Crystal & Space group & Case & Functional & Remark & Result \\
\hline
zinc-blende gallium(III) arsenide & - & substitutional technetium on the gallium site, most favourable atomic arrangement for each defect charge & HSE06 & - & ΔE^f (q = 0, hydrostatic, ΔV/V$_0$ = -1.5%) -14 meV; ΔE^f (q = 0, hydrostatic, ΔV/V$_0$ = +1.5%) 16 meV; E$_{form}$(ε$_{biax}$ = -2%) − E$_{form}$(ε$_{biax}$ = 0), (001) plane, q = 0 -26 meV; E$_{form}$(ε$_{biax}$ = +2%) − E$_{form}$(ε$_{biax}$ = 0), (001) plane, q = 0 22 meV; change in defect formation energy at -1% strain under uniaxial stress along [110], charge state 0 -6 meV; change in defect formation energy at +1% strain under uniaxial stress along [110], charge state 0 5 meV \\
amorphous In-Zn oxide (In:Zn = 1:1) & - & Zn atom (bonded to 4 O; 3.02 Å from the defect) at an O vacancy holding one H (charge -1; as H on metal; the missing O was bonded to 1 In and 2 Zn; nearest metals Zn at 1.7 Å, Zn at 1.9 Å, In at 2.1 Å, Zn at 3.3 Å and Zn at 3.5 Å) & LAK on r2SCAN geometries & such values missed their lab check; a learned potential made the glass; it may ionize in a larger cell; metals trap two of the electrons, and in HSE06 such forms are almost never as stable as charge +1 & nuclear quadrupole coupling constant C_Q of ⁶⁷Zn 26.4 MHz \\
the reaction ZrCp2Cl2* + H* → ZrCpCl2* + CpH* on Si-terminated ZrSi2(021) (axes c < a < b) & - & - & harmonic transition-state theory on rev-vdW-DF2 & this method missed its lab check on barriers; the barrier may be far too high, as the path may not begin at the reactant's lowest pose; DFT didn't follow the whole path & base-10 logarithm of the per-site forward rate constant in s⁻¹ at 200 °C and unit coverages -2.0; base-10 logarithm of the per-site forward rate constant in s⁻¹ at 300 °C and unit coverages 0.7; base-10 logarithm of the per-site forward rate constant in s⁻¹ at 400 °C and unit coverages 2.5; log10(k$_{rev}$/s⁻¹) at 300 °C, per site at unit coverages -5.9 \\
O interstitial near the amorphous Al$_2$O$_3$/amorphous InGaZnO$_4$ interface & - & 0.9 Å into the amorphous Al2O3 from interface 2, bonded to 2 O at charge +2, bonded to 3 Al at charge -2 & HSE06 & one site in one model; not converged with the cell's size; its depth differs with its charge; this method missed its lab check; includes rebonding & vertical transition level relative to the a-InGaZnO$_4$ valence band maximum, q = +1 → 0 3.37 eV; reorganisation energy released in charge state 0 after vertical charge transition from +1 2.08 eV; configuration coordinate displacement ΔQ for the +1/0 transition 19.9 amu^½ Å \\
gaseous BMe2(StBu) & - & name: (tert-butanethiolato)dimethylborane & G0W0@ωB97X-D3(BJ)//ωB97X-D3(BJ) & - & vertical ionization energy from occupied level 7 (counted from the HOMO, degenerate levels as one) 13.6 eV; vertical ionization energy from occupied level 8 (counted from the HOMO, degenerate levels as one) 13.9 eV; vertical ionization energy from occupied level 9 (counted from the HOMO, degenerate levels as one) 14.4 eV; vertical ionization energy from occupied level 10 (counted from the HOMO, degenerate levels as one) 14.8 eV; vertical ionization energy from occupied level 11 (counted from the HOMO, degenerate levels as one) 15.4 eV; vertical ionization energy from occupied level 12 (counted from the HOMO, degenerate levels as one) 16.1 eV \\
amorphous mixed oxide of indium, gallium and zinc in the atomic proportions 2:3:1 & - & O atom (bonded to 2 In and 1 Ga; 3.40 Å from the defect) at an O vacancy (charge +2; the missing O was bonded to 2 In, 1 Ga and 1 Zn; nearest metals In at 2.1 Å, Ga at 2.2 Å, In at 2.3 Å, Zn at 2.6 Å and In at 3.2 Å) & r²SCAN & not checked against measurements; a learned potential made the glass; without the cell's charged background, about 0.2 eV higher per unit of positive charge; with the core hole its sign may differ & initial-state contribution to the O 1s binding energy shift from the average over O atoms in the defect-free film -0.57 eV; initial-state ΔBE(O 1s) vs. the same atom without the defect 0.12 eV \\
2H-molybdenum diselenide & - & point defect Co$_{i}$, with the pure elements as reservoirs & rev-vdW-DF2 with HSE06 band edges & a lower state may be missing; not checked against measurements & defect formation energy E^f for a mid-gap Fermi level 1.73 eV; stable charge state q at midgap E$_F$ 0.00 e \\
β-Ga2O3 & C2/m & N on O's site next to Zr on Ga's site, charge 0, on the O site with 4 Ga at 1.87 to 2.07 Å and the Ga site with 6 O at 1.94 to 2.07 Å, atom: Ga with 5 O at 1.93 to 2.25 Å and 1 N at 1.95 Å, 2.0 Å from the defect & PBEsol ΔSCF on r2SCAN geometries & such values missed their lab check, which had only other elements & gallium 2p core-electron binding energy minus its value at the same site in the defect-free lattice -0.29 eV; Ga 2p binding energy minus its site-averaged value in the defect-free lattice -0.36 eV \\
reaction Ni(dmap)2* → Ni(CH3N(CH3)CH2C(CH3)O)(dmap)* + H* on Al/Ni-terminated NiAl(110) precovered with 1.8 dmap per nm² & - & 1.64 nm² cell, dmap: 1-dimethylamino-2-propoxide & r2SCAN+rVV10//rev-vdW-DF2 & the same calculation in rev-vdW-DF2 missed its lab check on clean surfaces' barriers; the barrier may be too high, as the path starts above the reactants' lowest state; the layer rearranges into a higher form than its reference, and a lower one may exist; the search may have missed a lower arrangement of the layer & intrinsic activation energy of the surface step, from the adsorbed reactant 1.63 eV; E$_{TS}$ relative to the gas-phase reactant 0.77 eV \\
amorphous-phase InGaZnO$_4$ & - & reaction Ga-O + H2O → Ga-OH + H-O of one molecule with one Ga-O bond, at one 2.13 Å bond picked for a low transition state, with the attacked Ga bonded to 5 O, and the leaving O to 2 Zn, 1 In and 1 Ga at angles of 93°, 121° and 129° to the bond & r2SCAN on r2SCAN+rVV10 geometries & the same calculation in r2SCAN+rVV10 missed its lab check on reaction energies; a learned potential made the glass; other bonds change too; the search is unsure in glasses with a metal; the molecule falls apart with no barrier & ΔE$_{rxn}$ (vs. free molecule + empty glass, negative = favourable) -0.16 eV \\
reaction Ti(CH3)2(Cp)* → Ti(CH3)(Cp)* + CH3* on Si/Ti-terminated Ti5Si3(0001) & - & - & harmonic transition-state theory on r2SCAN+rVV10//rev-vdW-DF2 & the same calculation in rev-vdW-DF2 missed its lab check on barriers; run without spin, with rev-vdW-DF2's change with spin added; the program warned about an electronic state; the barrier may be far too high, as the path may not begin at the reactant's lowest pose & log10 of the forward rate constant in s⁻¹ at 200 °C 7.1; log10 of the forward rate constant in s⁻¹ at 300 °C 8.0; log10 of the forward rate constant in s⁻¹ at 400 °C 8.6; log10(k$_{rev}$/s⁻¹) at 300 °C, per site at unit coverages 0.8 \\
H interstitial near the amorphous ZrO$_2$/amorphous Al$_2$O$_3$ interface & - & 1.6 Å into the amorphous ZrO2 from interface 2, bonded to 1 O at charge +1, bonded to 2 Zr at charge -1 & TASK & one site in one model; the H stays a proton, with its electrons on the stack's own atoms; its depth differs with its charge; the same calculation in HSE06 missed its lab check & effective U for charge state 0 -2.96 eV \\
α-cristobalite SiO$_2$(101) surface with 4.9 single silanol groups/nm² & - & reaction O-H* + SiMe2Cl2 → O-SiMe2Cl* + HCl (first ligand exchange), 1.63 nm² cell & r2SCAN+rVV10 & this method missed its lab check on barriers & transition-state energy above the adsorbed reactants 0.89 eV; TS energy relative to isolated reactants 0.36 eV; reverse barrier from the adsorbed products 0.95 eV; overall energy barrier including desorption (largest rise from any state to a subsequent one) 0.89 eV \\
monoclinic zirconium dioxide & P2$_1$/c, No. 14 & N$_{O}$-La$_{Zr}$, charge +3, spin 1/2, on the O site with 3 Zr at a mean 2.09 Å, about C1 symmetry, nucleus: O with 1 N at 1.34 Å, 2 Zr at 2.19 to 2.44 Å and 1 La at 2.40 Å, 1.34 Å from the atom with the most spin & HSE06 & - & isotropic part of the ¹⁷O hyperfine tensor -16.2 MHz; ¹⁷O dipolar hyperfine coupling T (A∥ = a$_{iso}$ + 2T) -28.3 MHz; ¹⁷O NQCC -11.8 MHz; EFG asymmetry parameter η 0.42; spin-up minus spin-down electron count in the atom's Voronoi cell 0.151 electrons; s-orbital spin population in the atom's PAW sphere 0.002 electrons \\
α-aluminum oxide & - & Mg$_{Al}$-La$_{Al}$, charge 0, spin 1/2, about C1 symmetry, nucleus: Mg with 6 O at 1.89 to 2.27 Å, part of the defect, 2.27 Å from the atom with the most spin & PBEsol on HSE06 geometries & - & spin-up minus spin-down electron count in the atom's Voronoi cell -0.001 electrons \\
2H-aluminum nitride & - & Mg$_{Al}$-Mg$_{Al}$, charge +1, spin 3/2, about C1 symmetry, nucleus: Al with 4 N at 1.87 to 1.90 Å, 3.75 Å from the atom with the most spin & HSE06 & the isotropic part lacks core polarization & ²⁷Al principal hyperfine constant A$_{ii}$ (smallest in magnitude) -8.90 MHz; intermediate-magnitude principal value of the ²⁷Al hyperfine tensor -9.99 MHz; ²⁷Al principal hyperfine constant A$_{ii}$ (largest in magnitude) -10.3 MHz \\